Calculated properties

## near-interfacial oxygen vacancy in the GeO2/Ge(001) system, 2.7 Å into the amorphous GeO2 from interface 1, at a site bonded to 2 Ge
HISS results
remark: one site in one model; a metastable level in HSE06; includes a wider rearrangement of the stack; the carrier is trapped on other atoms nearby; its rebonding leaves an atom further out short of a bond; not converged with the cell's size; a charge may be bound only by the small cell; the same calculation in HSE06 missed its lab check
E(-1/-2) − E_V, with E_V of Ge: 0.51 eV

## an O vacancy with added 2 H near the interface of HfO2 on Ge(001), 0.4 Å into the amorphous HfO2 from interface 1, the upper (001) face of Ge against HfO2
TASK results
remark: one site in one model; one charge is only metastable; the passivant doesn't stay bonded at the defect; includes a wider rearrangement of the stack; the same calculation in HSE06 missed its lab check
E(+2/+1) − E_V, with E_V of Ge: 0.79 eV

## a Ge vacancy near the interface of SiO2 on Ge(001), 2.0 Å into the Ge from interface 1, at a site bonded to 4 Ge
HISS results
remark: one site in one model; a metastable level in HSE06; not converged with the cell's size; the same calculation in HSE06 missed its lab check
E(0/-1) − E_V, with E_V of Ge: 0.32 eV
E(-1/-2) − E_V, with E_V of Ge: 0.39 eV

## H interstitial close to the Ge(001)/Al2O3 interface, 2.2 Å into the amorphous Al2O3 from interface 2, the lower (001) face of Ge against Al2O3, bonded to 1 O at charge +1, bonded to 1 O at charge -1
HSE06 hybrid DFT results
remark: one site in one model; one charge is only metastable; the H stays a proton, with its electrons on the stack's own atoms; this method missed its lab check
E(+1/0) − E_V, with E_V of Ge: 1.03 eV
depth of the (+1/0) transition level below the Ge conduction band edge: -0.37 eV
defect level (+1/0) above E_V of a-Al2O3: 3.29 eV
E_C − E_t (+1/0, a-Al2O3): 2.14 eV